DFT results

PBEsol run on ZnHg2Se2Te (P1) finished: energy of mixing from Hg3Se2Te and Zn3Se2Te in the P31m structure = 5.526 meV/atom